Computed values

MnPt2Se6, neutral vacancy on the Pt sublattice in a sheet, calculated in a cell of 27 atoms | GGA-PBEsol (remark: doubtful) | E_vac − E_CBM: 4.91 eV
Ag3AsSe4(100) slab (Pmn21), 11.9 Å thick film | HLE17 | E_vac − E_CBM: 5.46 eV
InSnSe3(001) slab (P-1), 7.2 Å thick film | r²SCAN | E_vac − E_CBM: 3.59 eV
LiSnBr3(11-20) slab (R3c), 3.6 Å thick film | r²SCAN | E_vac − E_CBM: 2.83 eV
NbAsO5 (niobyl arsenate) (P4/n), (100) surface, 16.5 Å thick film | r²SCAN | E_vac − E_CBM: 5.39 eV
GeTe (germanium monotelluride), Se substituting for Te in a sheet, Se doping level: 11.1% | HISS+SOC (remark: doubtful) | E_vac − E_CBM: 3.50 eV
HfZrSnS6, sheet | vdW-DF3-opt2 | E_vac − E_CBM: 6.10 eV
AgCl (silver(I) chloride), (001) film, with a thickness of about 8 Å | r²SCAN | E_vac − E_CBM: 4.04 eV
Gd2S3-type scandium(III) oxide(100) slab, 8.4 Å thick film | r²SCAN+rVV10 | E_vac − E_CBM: 3.55 eV
RbKNaSb(10-10) slab (P-3m1), 4.9 Å thick film | MS1 | E_vac − E_CBM: 1.31 eV
NaBeSb(11-20) slab (P63/mmc), 8.3 Å thick film | TASK | E_vac − E_CBM: 2.45 eV
BaSiF6 (barium silicofluoride) (Fm-3m), (110) surface, 9.0 Å thick film | rev-vdW-DF2 | E_vac − E_CBM: 2.91 eV
durangite (NaAlAsO4F), (010) surface, 8.5 Å thick film | r²SCAN | E_vac − E_CBM: 4.07 eV
ordered GaTe0.5Se0.5 (P63mc), sheet, 2-layer-thick film | HLE16 (remark: doubtful) | E_vac − E_CBM: 5.74 eV
NiSe2 (nickel diselenide), Br substituting for Se in a sheet, Br doping level: 5.56% | GGA-PBEsol | E_vac − E_CBM: 5.02 eV
Bi5SbS4Te5 (Cm), sheet, 1-layer slab | SG4 | E_vac − E_CBM: 4.61 eV